DFT results

a collision-limit estimate on r2SCAN-D4//PBE0-D3(BJ) run on gas-phase reaction Pt(CO)3(PH3) → Pt(CO)3 + PH3 (remark: not checked against measurements) finished: log10(k∞,max/s⁻¹) at 200 °C = 10.1, log10(k∞,max/s⁻¹) at 300 °C = 11.4, log10(k∞,max/s⁻¹) at 400 °C = 12.3
DFT-r2SCAN run on W, vacancy-assisted diffusion of substitutional tin on tungsten sites, path: the lowest for long-range travel finished: migration barrier = 2.41 eV
DFT-HSE06 run on H-phase Ti2AlC, r2SCAN structure finished: product of bulk resistivity and electron mean free path for current along a, with constant mean free path = 12.5 ×10⁻¹⁶ Ω m², ρλ along the c axis at constant λ = 54.5 ×10⁻¹⁶ Ω m², resistivity-mean free path product ρλ in the constant-λ approximation (from the orientationally averaged conductivity) = 16.8 ×10⁻¹⁶ Ω m²
a collision-limit estimate on PBE0-D3(BJ) run on the gas-phase reaction TaCl4(NH2) → TaCl3(NH2) + Cl (remark: not checked against measurements) finished: log10(k∞,max/s⁻¹) at 200 °C = -23.8, log10(k∞,max/s⁻¹) at 300 °C = -16.6, log10(k∞,max/s⁻¹) at 400 °C = -11.5
scalar-relativistic r2SCAN run on germanium–xenon neutral-atom pair in isolation, lowest electronic state found, spin-unrestricted finished: ⟨S**2⟩ at r = 1.3 Å = 2.01, ⟨S**2⟩ at r = 1.4 Å = 2.01, ⟨S**2⟩ at r = 1.5 Å = 2.01, ⟨S**2⟩ at r = 1.6 Å = 2.01, ⟨S**2⟩ at r = 1.8 Å = 2.01, ⟨S**2⟩ at r = 2 Å = 2.01
DFT-r2SCAN run on amorphous 2:2:1 indium-gallium-zinc oxide, O atom (bonded to 1 In, 1 Ga and 1 Zn; 3.74 Å from the defect) at interstitial H (charge -1; as H on metal; nearest metals Zn at 1.7 Å, Ga at 1.7 Å, Ga at 3.1 Å, Ga at 3.4 Å and Zn at 3.5 Å) (remark: such values missed their lab check; a learned potential made the glass; usually not the lowest form at this charge) finished: ¹⁷O quadrupolar coupling constant C_Q = 6.01 MHz, electric field gradient asymmetry parameter = 0.66
r2SCAN ΔSCF on r2SCAN+rVV10 geometries run on fluorinated β-Ga2O3(010), with 2.9 terminal F and 8.7 bridging F per nm², surface Ga atom (bonded to 2 O and 3 F; 1.2 Å below the surface's top heavy atom; one of 4 alike) (remark: its lab check passed, but had no case like this; the surface is metastable, as it has a lower form) finished: Ga 2p3/2 chemical shift referenced to the substrate's own Ga 2p3/2 line = 1.01 eV, Ga 2p3/2 core-level shift excluding final-state screening, relative to the same line of the substrate = 0.51 eV, final-state term of ΔEB(Ga 2p3/2) relative to the substrate peak = 0.50 eV
LAK + Landauer transport run on interstitial B at the Σ5 (310)[001] symmetric tilt grain boundary in CsCl-type NiAl, 1.29 solute atoms per nm² (remark: the same calculation in r2SCAN missed its lab check on pure metals' clean boundaries) finished: increase in resistance-area product over the clean boundary = 0.047 fΩ m², area-specific resistance = 0.641 fΩ m², mean electron reflection probability = 39.0 %, area-normalised Landauer conductance, G/A = 0.6085 ×10¹⁵ S/m²
ωB97M(2)//PBE0-D3(BJ) run on gas-phase reaction La(NMe2)3 + H2O → La(NMe2)2(OH) + HNMe2 (remark: not checked against measurements) finished: ΔH_rxn at 298 K = -72.5 kJ mol⁻¹
r2SCAN+rVV10 run on SiO2(101) (α-cristobalite, single SiOH: 4.9 nm⁻²), Hf atom (bonded to 4 I, and to O of the surface) of intact adsorbed HfI4, coverage 0.61 per nm² finished: distance from Hf to its nearest bonded I neighbour = 2.68 Å, Hf-I bond length (max) = 2.78 Å, adsorbate–substrate bond distance d(Hf–O) = 2.28 Å, Δz above the uppermost heavy atom of the adsorbate-free surface = 2.2 Å
r2SCAN+rVV10 run on amorphous HfO2 with 6.7 OH per 100 Å² of surface, reaction Ti(NMe2)4 → Ti(NMe2)3* + NMe2* (Ti(NMe2)4 = tetrakis(dimethylamido)titanium), 1.19 nm² cell (remark: one patch of a glass that a learned potential made) finished: product-state length of the newly formed Ti–O bond = 2.21 Å, product-state length of the newly formed N–Hf bond = 2.13 Å
CCSD(T)//ωB97X-D3(BJ) run on gas-phase dissociation SiCl2(NMe2) → SiCl2 + NMe2 (remark: not checked against measurements) finished: ΔE_diss(0 K) = 2.28 eV
r2SCAN-D4/SMD//B3LYP-D4 with 12 explicit outer waters run on aqueous half-reaction [Cu(C3H2O4)(H2O)3] + e⁻ ⇌ [Cu(C3H2O4)(H2O)2]⁻ + H2O, ligand, in any protonation state: malonate (remark: the method's mean absolute error on like measurements is 0.30 V) finished: standard reduction potential vs. SHE = -0.30 V
ωB97M-V//ωB97X-D3(BJ) run on electron-induced heterolysis Al(OAc)2 → Al(OAc)⁺ + OAc⁻ in the gas phase (remark: not checked against measurements) finished: thermodynamic threshold energy at 0 K = 8.48 eV
ωB97X-D3(BJ) run on initial complex of RhCl(CO)2 with BH3 on the gas-phase ligand-exchange pathway to RhH(CO)2 + BH2Cl, singlet finished: B-Cl bond distance (bond that forms during the reaction) = 4.08 Å, Mayer bond index of the B-Cl bond that the reaction creates = 0.07
DFT-r2SCAN run on amorphous 5:1:3 indium-gallium-zinc oxide, Ga atom (bonded to 5 O; to 4 O without the defect; 3.36 Å from the defect) at an O vacancy holding one H (charge -1; as H on metal; the missing O was bonded to 2 In, 1 Ga and 1 Zn; nearest metals In at 1.8 Å, In at 1.9 Å, In at 2.7 Å, In at 3.3 Å and Ga at 3.6 Å) (remark: such values missed their lab check; a learned potential made the glass; it may ionize in a larger cell; metals trap two of the electrons, and in HSE06 such forms are almost never as stable as charge +1) finished: ⁷¹Ga quadrupolar coupling constant C_Q = 11.2 MHz, electric field gradient asymmetry parameter = 0.89